DFT results

Fm-3m Rb2S(110) on I-42d CuInS2(110) | r2SCAN+rVV10 | work of separation (WoS) 0.863 J/m² | d_min (film–substrate) 2.46 angstrom | interface dipole -2.59 eV
P63/mmc Zr(10-11) on F-43m ScNiSb(100) | r2SCAN+rVV10 | d_min (film–substrate) 2.42 angstrom | interface dipole 0.307 eV
Fm-3m Au (111)/R-3m B6P (0001) | r2SCAN+rVV10 (remark: this method failed a lab check: work of separation) | work of separation (WoS) 3.23 J/m²
I4_1/amd HfSiO4 (100)/F-43m InAs (110) | r2SCAN+rVV10 | work of separation (WoS) 0.899 J/m² | d_min (film–substrate) 2.26 angstrom | interface dipole 0.0853 eV
Pmn2_1 Ag3PS4 (100) covered by P4_2/mnm CoF2 (110) | r2SCAN+rVV10 with HSE06 band edges | valence-band edge of the film above that of the substrate -0.883 eV | conduction-band edge of the film above that of the substrate 1.79 eV
R-3m RbLaO2 (10-14)/F-43m GaP (100), coincidence cell 2 | r2SCAN+rVV10 | work of separation (WoS) 1.17 J/m² | d_min (film–substrate) 1.90 angstrom | interface dipole -3.21 eV
interface of K0.5Ag0.5Ta0.5Nb0.5O3 with Ba0.5Pb0.5TiO3 on SrTiO3(001) | a dielectric-dependent hybrid+SOC (remark: this method failed a lab check: barrier for electrons) | conduction-band edge of the second layer above that of the first layer 0.138 eV
K–Ga2AsSb (001) interface | r2SCAN with HSE06 band edges (remark: this method failed a lab check: a barrier's change between two contacts on one III–V crystal; this method failed a lab check: a barrier's change between two nitrides or other such compounds on Si or Ge) | Schottky barrier Φn -0.210 eV | Schottky barrier Φp 0.621 eV
Pmc2_1 AlInN2 (100) [wurtzite (11-20)]/Pn-3m Cu2O (111) | r2SCAN+rVV10 | work of separation (WoS) 2.01 J/m² | d_min (film–substrate) 1.77 angstrom | interface dipole 0.586 eV
Fm-3m CoSi2 (111)/P6_3mc BeO (11-20) | r2SCAN+rVV10 (remark: this method failed a lab check: work of separation) | work of separation (WoS) 0.590 J/m²
P4_2/mnm TaO2 (110)/Pnma Ca3SiO (110) | r2SCAN+rVV10 (remark: this method failed a lab check: work of separation) | work of separation (WoS) 1.91 J/m²
P42/ncm AuBr(001) on Fd-3m Si(100) | r2SCAN+rVV10 with HSE06 band edges | valence-band edge of the film above that of the substrate -0.285 eV | conduction-band edge of the film above that of the substrate 1.10 eV